DFT results

compound  case  theory  remark  result
bare (1̄11) surface of monoclinic ZrO₂  Mo atom (in ClMoO2; bonded to 2 O and Cl, and to 2 O of the surface) of the adsorbed product of the step MoO2Cl2 → MoO2Cl* + Cl*, adsorbed at an areal density of 0.75/nm²  r2SCAN+rVV10  the product may have lower forms  shortest bond length Mo-O 1.72 Å; longest bond length Mo-O 1.76 Å; bond length Mo-Cl 2.26 Å; shortest bond length Mo-O (to the surface) 1.84 Å; longest bond length Mo-O (to the surface) 2.23 Å; height above the adsorbate-free surface's top heavy atom 1.0 Å
bare Al(111)  Mo atom (in MoO2; bonded to 2 O, and to 9 Al of the surface) of the adsorbed product of the step MoO2Cl* → MoO2* + Cl* (earlier: MoO2Cl2 dissociates at its bond to Cl), coverage 0.91 per nm²  r2SCAN+rVV10  the product may have lower forms  shortest bond length Mo-O 2.35 Å; longest bond length Mo-O 2.43 Å; shortest bond length Mo-Al (to the surface) 2.66 Å; longest bond length Mo-Al (to the surface) 2.82 Å; height above the adsorbate-free surface's top heavy atom -0.1 Å
Mo(110) with one threefold-site O atom per two top-layer Mo atoms (2×1 periodicity)  surface Mo atom (bonded to 2 O and 9 Mo, and to N of the adsorbate; 1.1 Å below the adsorbate-free surface's top heavy atom) beside adsorbed atomic N, adsorbed at an areal density of 0.89/nm²  r2SCAN+rVV10  -  shortest bond length Mo-O 1.99 Å; longest bond length Mo-O 2.07 Å; shortest bond length Mo-Mo 2.63 Å; longest bond length Mo-Mo 3.17 Å; bond length Mo-N (to the adsorbate) 2.02 Å
(010) β-Ga₂O₃ hydroxylated to 5.8 bridging and 5.8 terminal OH/nm²  Mo atom (in ClMoO2; bonded to 2 O and Cl, and to 3 O of the surface) of the adsorbed product of the step O-H* + MoO2Cl2 → O-MoO2Cl* + HCl, adsorbed at an areal density of 0.73/nm²  r2SCAN+rVV10  the product may have lower forms  shortest bond length Mo-O 1.68 Å; longest bond length Mo-O 1.74 Å; bond length Mo-Cl 2.32 Å; shortest bond length Mo-O (to the surface) 1.94 Å; longest bond length Mo-O (to the surface) 2.37 Å; height above the adsorbate-free surface's top heavy atom 0.0 Å
Cu(111) (clean surface)  Mo atom (bonded to 2 O and 2 Cl, and to 2 Cu of the surface) of intact adsorbed MoO2Cl2, adsorbed at an areal density of 1.14/nm²  r2SCAN+rVV10  partly dissociated, with a bond stretched by over 18%; at best metastable, as a reacted form is lower  shortest bond length Mo-O 1.68 Å; longest bond length Mo-O 1.78 Å; shortest bond length Mo-Cl 2.33 Å; longest bond length Mo-Cl 2.80 Å; shortest bond length Mo-Cu (to the surface) 2.46 Å; longest bond length Mo-Cu (to the surface) 3.23 Å
bare anatase TiO2(101)  Mo atom (in ClMoO2; bonded to 2 O and Cl, and to O of the surface) of the adsorbed product of the step MoO2Cl2 → MoO2Cl* + Cl*, coverage 0.86 per nm²  r2SCAN+rVV10  the product may have lower forms  shortest bond length Mo-O 1.67 Å; longest bond length Mo-O 1.75 Å; bond length Mo-Cl 2.30 Å; bond length Mo-O (to the surface) 1.82 Å; height above the adsorbate-free surface's top heavy atom 1.5 Å
OH- and H-passivated Si(100)-2×1 (one of each per dimer, OH lining one side of the row and H the other)  Mo atom (in MoO2; bonded to 2 O, and to 2 O of the surface) of the adsorbed product of the step O-H* + O-MoO2Cl* → (O)2MoO2* + HCl (earlier: MoO2Cl2 binds at O-H and loses Cl as HCl), adsorbed at an areal density of 0.85/nm²  r2SCAN+rVV10  the product may have lower forms  shortest bond length Mo-O 1.68 Å; longest bond length Mo-O 1.70 Å; shortest bond length Mo-O (to the surface) 1.88 Å; longest bond length Mo-O (to the surface) 1.89 Å; height above the adsorbate-free surface's top heavy atom 0.5 Å